Computed values

PBEsol predicts that Ir4ZnAlB4 (110) (#12) (thickness t = 8.5 Å) has a density of states within about 0.2 eV of the Fermi level of 0.580 states/eV per atom. PBE predicts that Zr2HfPbSi2O12 (#5) (remark: doubtful: the cell and its end members may not have kept one structure) has an energy of mixing from ZrHfSiO6 and ZrPbSiO6 in the P2 structure of 0.522 meV/atom. r2SCAN predicts that a Fe dopant on a Pt site (FePt) in Pt2Si3 (#194) (1 of 12 replaced) has a substitution energy of 0.89 eV. PBEsol gives In2GaAs2Sb (#44) (remark: doubtful: it includes the strain energy of another functional's geometry) a formation energy of -0.17 eV/atom. HSEsol predicts that AlB2P3 (11-20) (#156) (thickness t = 8.5 Å) has a calculated band gap of 1.15 eV. PBE predicts that the (001) surface of Zr2TiC3 (Immm) (19.5 Å film) has a density of states within about 0.2 eV of the Fermi level of 0.258 states/eV per atom. PBEsol gives ordered NbAs0.25P0.75 (#8) a density of states within about 0.4 eV of the Fermi level of 0.285 states/eV per atom. r2SCAN gives Sb substituting for Ge in GeSi4C (P3m1) (1 in 4) a lattice constant a of 3.706 Å, a lattice constant c of 8.995 Å, a mean distance from the doped site to its 4 nearest neighbours of 2.429 Å and a change in volume per atom of 2.536 %. r2SCAN predicts that a Ni dopant on a Co site (NiCo) in fluorite-type cobalt disilicide (1 of 8 replaced) has a substitution energy of -0.16 eV. r2SCAN+rVV10 gives a neutral N interstitial defect (N_i) in ZnZr2 (#139) (Zn-rich limit, 27-atom supercell) (remark: doubtful: it includes the strain energy of another functional's geometry) a formation energy of -3.30 eV. PBEsol predicts that ordered In0.4Ga0.6P (#160) has a lattice constant a of 3.966 Å, a lattice constant c of 48.81 Å, a density of 4.448 g/cm³, a mean distance to the nearest neighbour of 2.399 Å and a shortest distance between two atoms of 2.345 Å. r2SCAN gives the (100) face of MoP2 (molybdenum diphosphide) (#12) (thickness t = 7.4 Å) a density of states within about 0.2 eV of the Fermi level of 0.413 states/eV per atom. HSE06 gives a C dopant on a N site (CN) (site 3 of 4) in ordered Sc0.25In0.75N (#6) (6.25% C doping) (remark: doubtful) a calculated widest gap near the Fermi level of 0.650 eV. PBEsol predicts that WC-type vanadium(III) nitride (11-20) (thickness t = 8.1 Å) has a mean distance to the nearest neighbour of 1.978 Å, a distance between the film's outermost nuclei of 6.579 Å and a shortest distance between two atoms of 1.889 Å. HSE06 predicts that monoclinic caustic soda (#11) has a calculated widest gap near the Fermi level of 4.832 eV and a calculated gap between filled and empty levels of 4.832 eV. PET-OMat-S (machine-learned potential) gives a Co dopant on a Ni site (CoNi) in YNi2 (#227) (1 of 16 replaced) a substitution energy of 0.42 eV. PBEsol gives YNbO4 (yttrium orthoniobate) (#13) (remark: without LO-TO splitting) a highest zone-center phonon frequency of 794 cm-1. When YNbO4 (M fergusonite (monoclinic), C2/c) is measured, the highest zone-centre phonon is 815 cm⁻¹ (powder, Raman-active modes only, Raman spectroscopy). SCAN predicts that As substituting for Ge (site 3 of 3) in Si2CGe (P1) (1 in 6) has a density of states within about 0.4 eV of the Fermi level of 0.200 states/eV per atom. PET-OMAD-S (machine-learned potential) gives CdZnTeSe (R3m) a volume of 28.0 Å³/atom. RPBE gives the (100) surface of rock-salt GeTe (Fm-3m) (6.0 Å film) an ionization energy of 3.86 eV. MACE-MPA-0 (machine-learned potential) gives Ta2NbGe6 (#21) a shear modulus (Hill average) of 116.3 GPa, a Young's modulus (Hill average) of 288.5 GPa, a Poisson's ratio (Hill average) of 0.240, a longitudinal speed of sound in a polycrystal of 5.796 km/s, a transverse speed of sound in a polycrystal of 3.390 km/s and an elastic Debye temperature of 442.0 K. r2SCAN+rVV10 gives a Sb dopant on a Sn site (SbSn) in TiSnS4 (#156) (1 of 4 replaced) (remark: doubtful: it includes the strain energy of another functional's geometry) a substitution energy of 1.30 eV. PBE predicts that P substituting for C (next to 1 Si and 3 V) in VSiC2 (P3m1) (25% P) has a density of states within about 0.4 eV of the Fermi level of 0.610 states/eV per atom, a spin polarisation near the Fermi level of 9.80 %, a net spin moment of the cell of 0.869 μB and a largest spin moment on one atom of 0.459 μB. PBEsol predicts that HfTa2Nb2C5 (010) (#44) (thickness t = 6.7 Å) has a work function of 3.49 eV. PBE+D3(BJ) predicts that a sheet of WSSe (P-3m1) (4 layers) has an ionization energy of 4.44 eV. LDA predicts that a free-standing 2D crystal of HfSSe (#156) (1-layer) has a mean electron effective mass of 0.33 m_e. r2SCAN+SOC gives fcc metallic silver (111) (thickness t = 16.4 Å) a work function of 4.35 eV. Measurements on the (111) surface of Ag (Fm-3m) find a work function of 4.53 eV (single crystal, (111) face, recommended from several methods). r2SCAN gives the (010) surface of Si2N2O (Cmc21) (11.0 Å film) an ionization energy of 6.79 eV. MACE-MPA-0 (machine-learned potential) gives ordered CdSe0.75S0.25 (#215) a bulk modulus of 41 GPa. r2SCAN predicts that a sheet of Sn3GeTe4Se4 (remark: doubtful: it includes the strain energy of another functional's geometry) has a formation energy of -0.15 eV/atom. PBEsol predicts that Mg2AsI (11-20) (#156) (thickness t = 6.2 Å) has a mean distance to the nearest neighbour of 2.630 Å, a distance between the film's outermost nuclei of 4.906 Å and a shortest distance between two atoms of 2.503 Å. r2SCAN gives chalcopyrite ZnGeP2 (I-42d) a density of 4.178 g/cm³, a mean distance to the nearest neighbour of 2.339 Å, a lattice constant a of 5.444 Å, a lattice constant c of 10.72 Å and a mean distance from P to its 4 nearest neighbours of 2.346 Å. Experimentally, ZnGeP2 (I-42d) has a density of 4.17 g/cm³ (chalcopyrite) and a = 5.47, c = 10.73 Å (chalcopyrite).